Simulation summary

DFT (PBE) predicts that the (010) face of PtNiGe2 (platinum nickel germanide) [P2_1/m, No. 11] (d_slab = 5.4 Å) has a work function of 4.6 eV.

PW91 predicts that the (100) surface of SiGeO4 [Cmmm] (12.3 Å film) has an E_vac − E_CBM of 5.5 eV.

DFT (PBEsol) gives a gallium-on-silicon substitution (Ga_Si) (next to 4 Ge, 3 Nb, 1 Si and 2 W) in WNbGeSi3 [Pm, No. 6] (1 of 12 replaced) a density of electronic states g(E) within roughly 0.4 eV on either side of the Fermi level of 0.285 states/eV per atom.

vdW-DF-C09 predicts that Ba2Mg4Pb3Sb [P-4m2] has a density of electronic states g(E) within roughly 0.4 eV on either side of the Fermi level of 0.218 states/eV per atom.

r2SCAN+D4 gives a neutral In-on-P antisite (site 3 of 3) in In5AlP6 [P-4m2] (24-atom cell) a calculated widest DOS gap near the Fermi level EF of 0.235 eV and a calculated energy gap between occupied and unoccupied states of 0.000 eV.

hybrid DFT (HSE06) gives the magnesium germanium nitride (11-20) surface [P3m1, No. 156] (d_slab = 8.0 Å) an E_vac − E_CBM of 3.7 eV.

DFT (LDA) gives a germanium-on-aluminum substitution (Ge_Al) (site 2 of 2) in ordered In0.5Al0.5P0.25As0.75 [R3m, No. 160] (1 of 8 replaced) a lattice constant a of 4.098 Å, a c-axis length of 40.03 Å, an average distance from the impurity site to the 4 nearest atoms of 2.517 Å and a ΔV_atom/V_atom of 0.752 %.

MACE-MPA-0 (machine-learned potential) gives the (110) face of CoCu2Ti intermetallic [P4mm, No. 99] (d_slab = 4.3 Å) a specific surface energy of 1.5 J/m².

DFT (PBE) predicts that a phosphorus-on-oxygen substitution (P_O) in BiRuO3 (bismuth ruthenium oxide) [R3c, No. 161] (16.7% P-doped) has a density of electronic states g(E) within roughly 0.4 eV on either side of the Fermi level of 0.569 states/eV per atom.

WC predicts that a neutral chromium vacancy (V_Cr) in AuCrS2 (gold chromium sulfide) [R-3m, No. 166] (simulation box of 32 atoms) (remark: doubtful: the moment doesn't fit the electron count, so bands are partly filled on this k-mesh) has a calculated energy gap between occupied and unoccupied states of 0.000 eV.

PBE+D3(BJ) gives ordered AlTe0.25Se0.5S0.25 [P3m1, No. 156] a lattice constant a of 3.770 Å and a c-axis length of 16.35 Å.

PBEsol+D3(BJ) predicts that tetragonal barium tetrafluorostannate has an atomic volume of 16 Å^3/atom.

revPBE+D3 predicts that a 2D form of InAlS3 (indium aluminum sulfide) [Cm, No. 8] (1 layer thick) (remark: doubtful) has an ionisation energy of 6.5 eV.

DFT (PBEsol) predicts that a neutral O vacancy (site 3 of 3) in NbTi3O8 [Cmmm] (24-atom cell, from the pure elements) has a defect formation enthalpy ΔHf of 5.4 eV.

PBEsol+D3 predicts that a sheet of In2TeSe [R3m] (1 layer) has a calculated band gap of 1.1 eV.

DFT (LDA) gives a neutral selenium vacancy (V_Se) (site 2 of 3) in ordered HfSe1.5Te0.5 [P3m1, No. 156] (24-site supercell, all Δμ = 0 relative to the elemental phases) (remark: doubtful: it includes the strain energy of another functional's geometry) a defect formation enthalpy ΔHf of 4.2 eV.

DFT (PBEsol) predicts that neutral antimony on the arsenic site (Sb_As) in Al3As2Sb [Imm2, No. 44] (simulation box of 30 atoms) has an average outward movement of the atoms coordinating the defect site of 0.149 Å and a maximum change in position of a host atom of 0.157 Å.

DFT (r2SCAN) gives neutral zinc on the magnesium site (Zn_Mg) in MgZn2O3 (magnesium zinc oxide) [P6_3mc, No. 186] (simulation box of 48 atoms) an average outward movement of the atoms coordinating the defect site of 0.013 Å and a maximum change in position of a host atom of 0.021 Å.

DFT (PBE) gives a neutral monovacancy (V_W) in bcc tungsten (32-site supercell, all Δμ = 0 relative to the elemental phases) (remark: doubtful: it includes the strain energy of another functional's geometry) a defect formation enthalpy ΔHf of 3.3 eV. When W (bcc, Im-3m) is measured, the vacancy formation energy is 3.6 eV (quenching).

DFT (LDA) gives Sn substituting for Ga in wurtzite GaAs [P63mc] (1 in 24) a lattice constant a of 3.976 Å, a c-axis length of 6.520 Å, an average distance from the impurity site to the 4 nearest atoms of 2.607 Å and a ΔV_atom/V_atom of 1.674 %.

r2SCAN+D3(BJ) predicts that a 2D form of orthorhombic silicon phosphide [Cmc2_1, No. 36] (2 layers thick) (remark: doubtful) has a CBM effective mass of 0.26 m0.

DFT (PBE) gives the Pb3SSeTe (010) surface [Imm2, No. 44] (d_slab = 12.6 Å) a mean NN distance of 2.877 Å, a film thickness (nucleus to nucleus) of 10.20 Å and a shortest interatomic distance of 2.720 Å.

DFT (r2SCAN) gives In substituting for Ge in Th2SiGeO8 [I-4m2] (1 in 4) a substitutional energy of 3.6 eV.

MACE-MPA-0 (machine-learned potential) predicts that a neutral nitrogen vacancy (V_N) (site 7 of 8) in ordered Ge0.5Si2.5N4 [Pm, No. 6] (28-site supercell, all Δμ = 0 relative to the elemental phases) has a defect formation enthalpy ΔHf of 2.9 eV.